Q: What does r2SCAN meta-GGA give for cubic ScY3O (space group Pm-3m, No. 221) (remark: the crystal is unstable)?
A: The energy released on reaction with solid magnesium is 0.42 eV per Mg atom.

Task: estimate the r2SCAN meta-GGA result for α-V2C.
Answer: energy released on reaction with solid magnesium 0.00 eV per Mg atom and first-stage gravimetric Mg uptake capacity 0.0 %